Ca2YNi4Ga2 [C2/m]
functional: r2SCAN
bulk modulus: 79 GPa

Br7H18N6Ru2Zn [#11]
functional: r2SCAN+rVV10
volume magnetization μ_0M: 0.026 T

Au4Ca2Ga3Sb [#115]
functional: r2SCAN
absorption cross section per unit volume of a small sphere in water from 400 to 700 nm: 22 μm²/μm³
absorption cross section per unit volume of a small sphere in water from 700 to 1350 nm: 4.7 μm²/μm³

Na2Nb2O21P6 [#176]
functional: r2SCAN
energy offset between the first and second valence bands: 0.00 eV

NdPdSn [#189]
functional: r2SCAN
bare plasma frequency ω_pl: 2.51 eV
root mean square (RMS) electron velocity on the Fermi surface: 4.14 ×10⁵ m/s
ρ_0λ product: 33.0 ×10⁻¹⁶ Ω m²
smallest principal plasma frequency: 2.17 eV
Drude plasma energy (maximum over directions): 3.09 eV
electrical resistivity times electron mean free path (ρ·λ) for transport along the best axis: 21.3 ×10⁻¹⁶ Ω m²

Fe2Co4GaSi [R-3m]
functional: r2SCAN
total magnetic moment per atom: 1.38 μB per atom

HfO4W [#65]
functional: r2SCAN+U
volume: 12.2 Å3/atom

AcRhTcO6 [P312]
functional: r2SCAN
hole effective mass in the ab plane: 6.0 m_0
hole eff. mass (c direction): 26 m_0